{"compound": "amorphous phase of In-Ga-Zn-O with 1:4:1 cation stoichiometry", "system": "Ga atom (bonded to 5 O at 1.91 to 1.99 Å), sample 7, generated by quenching, no defect introduced", "method": "LAK on r2SCAN geometries", "remark": "such values missed their lab check; a learned potential made the glass", "gallium-71 quadrupolar coupling C_Q [MHz]": 16.8}
{"compound": "gallium zinc oxide (amorphous, 5 Ga per 1 Zn)", "system": "Ga atom (bonded to 4 O; 3.33 Å from the defect) at an O vacancy (charge +2; the missing O was bonded to 3 Ga; nearest metals Ga at 2.2 Å, Ga at 2.5 Å, Ga at 2.6 Å, Ga at 3.1 Å and Zn at 3.1 Å)", "method": "LAK on r2SCAN geometries", "remark": "such values missed their lab check; a learned potential made the glass", "gallium-71 quadrupolar coupling C_Q [MHz]": 19.1}
{"compound": "gallium zinc oxide (amorphous, 2 Ga per 1 Zn)", "system": "Ga atom (bonded to 4 O at 1.81 to 1.92 Å), sample 8, generated by quenching, no defect introduced", "method": "r2SCAN with semicore states", "remark": "such values missed their lab check; a learned potential made the glass", "gallium-71 quadrupolar coupling C_Q [MHz]": -25.5}
{"compound": "indium gallium oxide (amorphous, 1 In per 5 Ga)", "system": "Ga atom (bonded to 5 O; 3.76 Å from the defect) at interstitial H (charge +1; as a hydroxyl; nearest metals Ga at 2.3 Å, In at 2.6 Å, Ga at 2.7 Å, In at 2.9 Å and In at 2.9 Å)", "method": "HSE06 on r2SCAN geometries", "remark": "such values missed their lab check; a learned potential made the glass", "gallium-71 quadrupolar coupling C_Q [MHz]": 22.4}
{"compound": "gallium zinc oxide (amorphous, 1 Ga per 1 Zn)", "system": "Ga atom (bonded to 4 O at 1.80 to 1.89 Å), sample 5, generated by quenching, no defect introduced", "method": "LAK on r2SCAN geometries", "remark": "such values missed their lab check; a learned potential made the glass", "gallium-71 quadrupolar coupling C_Q [MHz]": -18.7}
{"compound": "amorphous In-Ga oxide (In:Ga = 1:2)", "system": "Ga atom (bonded to 5 O at 1.90 to 2.03 Å), defect-free, quenched sample 5", "method": "r2SCAN with semicore states", "remark": "such values missed their lab check; a learned potential made the glass; the sign means little, as η is near 1", "gallium-71 quadrupolar coupling C_Q [MHz]": 17.1}
{"compound": "amorphous Ga2O3", "system": "Ga atom (bonded to 4 O; 2.43 Å from the defect) at an O vacancy holding two H (charge +2; as one H on metal and a hydroxyl; the missing O was bonded to 3 Ga; nearest metals Ga at 1.8 Å, Ga at 1.9 Å, Ga at 2.3 Å, Ga at 3.0 Å and Ga at 3.7 Å)", "method": "LAK on r2SCAN geometries", "remark": "such values missed their lab check; a learned potential made the glass", "gallium-71 quadrupolar coupling C_Q [MHz]": -19.9}